When HfO$_{2}$ (Pca2₁) doped with Ce at 6.25% of the cation sublattice ((001) film, equibiaxial strain -1%, one SQS realization, cell contents Hf$_{30}$Ce$_{2}$O$_{64}$) is calculated with r²SCAN (remark: not checked against measurements), the computed band gap E$_{g}$ (counting any defect levels) is 2.4 eV.

When a neutral Mg atom on Al's site in AlN(10$\bar{1}$0) clean surface (periodic surface cell, 1.23 nm²) is calculated with r²SCAN+rVV10 (remark: this method missed its lab check; a carrier lies partly on the slab's underside; may include the trapping of the dopant's carrier), the segregation energy from the sixth atomic layer to the top atomic layer, negative if favourable is -1.77 eV, the segregation energy from the 6th to the 2nd atomic layer, negative if favorable is -0.05 eV, the E(layer 3) − E(layer 6) is -0.50 eV and the segregation energy from the sixth to the fourth atomic layer, negative if favourable is -0.25 eV.

We ran rev-vdW-DF2 on interstitial boron just below the aluminum-terminated (110) surface of Al$_{3}$Ta (B coverage of 1.4 atoms/nm², most favorable site at most 2.15 Å beneath the surface) and found that its lowest of the three B normal-mode frequencies in a rigid host is 548 1/cm, its B local vibrational mode (LVM) frequency, middle of three, host frozen is 609 1/cm and its wavenumber ν̃ of the highest of three localised boron vibrations in a static lattice is 770 1/cm.

When an isolated copper adatom on a two-layer pseudomorphic copper film on the (111) surface of iridium is calculated with r²SCAN+rVV10 (remark: the added element's arrangement is assumed), the d$_{min}$(adatom–Cu) at the lowest-energy adsorption site is 2.35 Å, the perpendicular height over the clean surface's highest atom, in the most favorable site is 1.71 Å, the Bader charge at the lowest-energy site is -0.05 e, the Hirshfeld spin moment (absolute value) of the adsorbed atom at its global-minimum adsorption site is 0.00 μB and the E$_{hcp}$ − E$_{fcc}$ is 0.019 eV.

When the gas-phase dissociation PH(NHMe)2 → P(NHMe)2 + H is calculated with PBE0-D3(BJ)//ωB97X-D3(BJ) (remark: not checked against measurements), the bond dissociation energy at 0 K is 3.16 eV.

When the aqueous half-reaction [Pt(OH)2(H2O)4]²⁺ + 2 H⁺ + 2 e⁻ ⇌ [Pt(H2O)4]²⁺ + 2 H2O is calculated with ωB97M-V/SMD//B3LYP-D4 with no outer waters (remark: this method missed its lab check; the method's mean absolute error on like measurements is 0.49 V), the standard electrode potential relative to the standard hydrogen electrode (SHE) is 1.27 V.

We ran ωB97M-V//ωB97X-D3(BJ) on the gas-phase dissociation EtCHO → CH2CH2CHO + H (parent molecule: propanal) (remark: not checked against measurements) and found that its bond dissociation energy at 0 K is 4.30 eV.

We ran DD-r²SCAN on Cl$_\text{C}$ in 4H-silicon carbide in P6$_{3}$mc (ground-state structure at each charge state q) (remark: not checked against measurements) and found that its defect relaxation volume in charge state +2 at E$_{F}$ = E$_{VBM}$ is 11.1 Å^3, its relaxation volume in charge state +2 with the Fermi level at the conduction band minimum is 12.1 Å^3, its rate of change of the formation energy with equibiaxial tensile strain in (001), charge +2, Fermi level at the top of the valence band is -377 meV/%, its lowest slope of formation energy vs. tensile strain among defect orientations, uniaxial stress along [100], charge +2, Fermi level at the valence band maximum is -157 meV/% and its strain coefficient of the formation energy (tension positive) for uniaxial loading along [100] with free lateral relaxation, most positive over orientations, charge +2, Fermi level at E$_{V}$ is -137 meV/%.

When a hydroxyl's O at interstitial H (charge -1; with two electrons trapped on metals) in amorphous Ga2O3 is calculated with LAK ΔSCF on r²SCAN geometries (remark: a learned potential made the glass; without the cell's charged background, about 0.2 eV higher per unit of positive charge; most sites include a lasting rearrangement of the glass; most sites are probably less stable than at charge +1), the avg. ΔBE(O 1s) (16 sites, vs. mean O BE of the defect-free film) is 0.74 eV, the O 1s chemical shift with respect to the average O 1s binding energy in the defect-free film, lowest of 16 sites is -0.07 eV and the O 1s core-level binding energy shift relative to the O average in the defect-free film (maximum over 16 sites) is 2.06 eV.

When hexagonal CuCaP in P6$_{3}$/mmc (crystal structure from r2SCAN) is calculated with r²SCAN + Boltzmann transport with a constant mean free path (remark: this method missed its lab check; its Fermi surface is small, so slight doping could change this greatly; it has a gap, or nearly one, in some functional, so may be no metal; a component's sign depends on the scattering that is assumed; the bands' parts of the mean Hall coefficient nearly cancel, so unequal scattering could change even its sign; so anisotropic that a polycrystal's value can lie far from the mean), the ordinary Hall coefficient R$_{0}$ at 295 K in a weak field parallel to a (negative for electron-like carriers) is -105 ×10⁻¹⁰ m³/C, the ordinary Hall resistivity per unit field ρ$_{H}$/B at 295 K for weak B along c (negative for electron-like conduction) is 560 ×10⁻¹⁰ m³/C and the direction-averaged ordinary low-field Hall coefficient R$_{H}$ at 295 K (negative for electrons) is 117 ×10⁻¹⁰ m³/C.

When an In atom (bonded to 5 O; 3.93 Å from the defect) at an O vacancy holding one H (charge +1; as H on metal; the missing O was bonded to 1 In, 1 Ga and 2 Zn; nearest metals Ga at 1.7 Å, Zn at 2.1 Å, In at 2.5 Å, Zn at 2.8 Å and Zn at 3.5 Å) in amorphous InGaZnO_x (In/Ga/Zn molar ratio 4/2/3) is calculated with LAK on r²SCAN geometries (remark: such values missed their lab check, which had only other elements; a learned potential made the glass), the quadrupole coupling constant C_Q of ¹¹⁵In is -220 MHz.

When a neutral Cr atom interacting with a neutral La atom in vacuum (lowest electronic state found, head-on collision, vs. center-of-mass energy) is calculated with scalar-relativistic CCSD(T) (remark: not checked against measurements), the distance of closest approach at 1 eV is 1.846 Å, the distance of closest approach at 30 eV is 1.339 Å, the distance of closest approach at 100 eV is 1.082 Å, the distance of closest approach at 300 eV is 0.855 Å, the distance of closest approach at 1000 eV is 0.616 Å and the distance of closest approach at 3000 eV is 0.4424 Å.